Calculated properties

Tl2WO4 (space group P-3m1) by DFT-r2SCAN -> calculated smallest direct band-gap energy E_g,dir 3.79 eV